Simulation summary

Q: What does HSE06+D3(BJ) give for triclinic C18H10F2N2Se4 (P-1)?
A: The DOS within ~0.4 eV of EF is 0.069 states/eV per atom.

Q: What does DFT (PBEsol) give for tetragonal hafnium tungsten oxide (HfWO4) (P4/nmm)?
A: The DOS within ~0.4 eV of EF is 0.690 states/eV per atom.

Q: What does DFT (PBEsol) give for V12Cu3Ni (I4/mmm)?
A: The DOS within ~0.4 eV of EF is 1.066 states/eV per atom.

Task: estimate the DFT (PBEsol) result for trigonal intermetallic HfV8Mo2W (P3m1) (at 2.5 GPa).
Answer: DOS within ~0.4 eV of EF 0.781 states/eV per atom

Task: estimate the r2SCAN meta-GGA result for orthorhombic niobium iridium germanide (Nb3Ir4Ge4) (Immm).
Answer: DOS within ~0.4 eV of EF 0.489 states/eV per atom

Q: What does HSE06 hybrid DFT give for trigonal ZrMoSi2C4 (P3m1) (P3m1 order with 20% unlike pairs) (remark: doubtful: the average over energy may be far from the value at the Fermi level itself, and can even change the other way)?
A: The DOS within ~0.4 eV of EF is 0.242 states/eV per atom.

Task: estimate the SOGGA11 result for monoclinic ScIn2SiSe2 (C2/c) (at 1 GPa).
Answer: DOS within ~0.4 eV of EF 0.313 states/eV per atom

Task: estimate the r2SCAN meta-GGA result for hexagonal intermetallic Hf2RuAl3 (P6_3/mmc) (+3.6% uniaxial strain along [11-20]).
Answer: DOS within ~0.4 eV of EF 0.687 states/eV per atom, strain-induced change in total energy 13.21 meV/atom and stress along the uniaxial loading direction (positive for tension) 7.028 GPa

Q: What does SOGGA give for TiV2CrN4 (Cmmm) (remark: doubtful)?
A: The DOS within ~0.4 eV of EF is 0.766 states/eV per atom, the spin polarization near EF is -3.81 % and the maximum site-projected spin moment is 1.691 μ_B.

Task: estimate the HSE06+D3(BJ) result for C8H6N2O2Te4 (P-1) (-1% biaxial strain in the (010) plane).
Answer: DOS within ~0.4 eV of EF 0.056 states/eV per atom, strain-induced change in total energy 0.085 meV/atom and direction-averaged in-plane stress σip (positive for tension) -0.223 GPa

Q: What does rev-vdW-DF2 give for TaRe3S5Te3 (P3m1)?
A: The DOS within ~0.4 eV of EF is 0.677 states/eV per atom.

Task: estimate the HSE06 hybrid DFT result for hexagonal intermetallic V2Mn3Au (P6_3/mmc) (on the lattice of Nb2Mn3Au).
Answer: DOS within ~0.4 eV of EF 0.694 states/eV per atom